DFT results

formula, system, functional, Bader charge on a single Zr atom at 2.8 Å from the defect centre [e], Bader charge on a single Zr atom at 3.1 Å from the defect centre [e], Bader charge on a single O atom at 3.1 Å from the defect centre [e], Bader charge on a single O atom at 3.2 Å from the defect centre [e], "O QTAIM charge (single atom, 3.4 Å from the defect centre, lower-valued of 2 site types there) [e]", mean Bader charge on the 2 O atoms in the higher-valued of 2 groups at 3.4 Å from the defect centre [e]
baddeleyite (ZrO2), "Nb–N complex (Nb_{Zr}–N_{O}), defect charge 0, O site with CN = 4, host d(O–Zr) = 2.15–2.27 Å", r²SCAN, 2.63, 2.64, -1.28, -1.29, -1.36, -1.29